First-principles data

WMoSe2Te2 in P3m1, neutral Cu interstitial, 24-atom cell, from the pure elements by LDA (remark: doubtful: it includes the strain energy of another functional's geometry) => formation enthalpy 1.47 eV
CdZnSSe in Cm, neutral Zn interstitial, 36-atom cell, from the pure elements by PBE => formation enthalpy 1.91 eV
GaAlB2N4 in P3m1, #156, Al_B⁰ (4-fold site), 32-atom supercell, referenced to the pure elements by LDA (remark: doubtful) => formation enthalpy -0.88 eV
CdSn2Te3 in P-3m1, #164, Cd_i⁰, 24-atom supercell, referenced to the pure elements by r2SCAN (remark: doubtful) => formation enthalpy 1.37 eV
W3Mo5N8 in Cm, neutral N vacancy (site 6 of 6), 32-atom cell, from the pure elements by PET-OMAD-S (machine-learned potential) => formation enthalpy 2.19 eV
Cu6AlSn in Pmm2, neutral Al vacancy, 32-atom cell, from the pure elements by PBEsol => formation enthalpy 2.39 eV
SnGe7Si2 in Cm, neutral Ge-on-Sn antisite, 40-atom cell, from the pure elements by r2SCAN => formation enthalpy -0.38 eV
MgZnO2 in R-3m, #166, Li_i⁰, 28-atom supercell, referenced to the pure elements by PBEsol => formation enthalpy 2.81 eV